DFT results

| formula | space group | case | method | volume [Å³ per atom] |
|---|---|---|---|---|
| Ag2ScSn | P4/mmm | - | SOGGA | 19 |
| Cs₂KCo₃Se₆ | C2/m | ε_biax = +1.2% in the (100) plane | r²SCAN | 23 |
| GeSi₃C₃Sn | Pmm2 | - | r2SCAN+rVV10 | 15 |
| NbCoGe | F-43m | - | PBEsol | 15 |